formula & functional & electron barrier from the lower sheet into the upper [eV] \\
\hline
GeBi₂Te₄/In2Se3-tet vdW heterojunction & r2SCAN+rVV10 with HSE06 band edges & -0.785 \\
BiOBr/Bi₂Te₃ vdW heterojunction & r2SCAN+rVV10 with HSE06 band edges & 0.217 \\
Bi2Te3 on ZrS2 & r2SCAN+rVV10 with HSE06 band edges & -0.239 \\
BiBrTe/GaSe vdW heterojunction & r2SCAN+rVV10 with HSE06 band edges & -1.251 \\
InSe/Bi₂Te₂S vdW heterojunction & r2SCAN+rVV10 with HSE06 band edges & 0.973 \\